First-principles data

formula & case & method & Rh–C distance in the transition state, breaking bond [angstrom] & modulus of the imaginary harmonic frequency of the transition structure on a rigid slab [cm-1] & net adsorbate charge at the transition state from Bader analysis [e] & ZPE difference between transition state and initial state [eV] \\
\hline
reaction Rh(chd)* → Rh* + chd* on Rh(211) & chd: 1,3-cyclohexadiene & rev-vdW-DF2 & 2.50 & 74 & -0.13 & -0.03 \\